DFT results

crystal, case, functional, remark, result
gas-phase ligand exchange Pt(MeCp)(CH3)3 + Zn(C2H5)2 → Pt(C2H5)(MeCp)(CH3)2 + Zn(C2H5)(CH3), -, PW6B95-D3(BJ)//ωB97X-D3(BJ), not checked against measurements, heat of reaction ΔH at 298 K -21.0 kJ mol⁻¹
atomic hydrogen adsorbed on the Al–Ir-terminated (110) surface of IrAl, "H coverage 2.0 atoms/nm², lowest-energy site", rev-vdW-DF2, -, Δr_max (host atoms) 0.07 Å; energy penalty for host lattice deformation 0.06 eV
"pyrrole adsorbed on hydroxylated monoclinic ZrO2(-111), with 4.5 bridging OH per nm²", "adsorbed without dissociation, 0.75/nm²", r2SCAN+rVV10, -, "substrate deformation energy E_def,sub 0.12 eV; adsorbate contribution to the deformation energy 0.04 eV; E_int between the deformed adsorbate and surface -1.16 eV; adsorption energy contribution from nonlocal vdW correlation -0.36 eV"
aqueous-phase [Ga(H2PO4)(H2O)5]2+, "octahedral, singlet, ligand bound by 1 phosphoryl O, protonated at phosphoryl O ×2; ligand, in any protonation state: phosphate", B3LYP-D4/C-PCM with no outer waters, -, harmonic wavenumber of the highest-frequency mode 3792 cm-1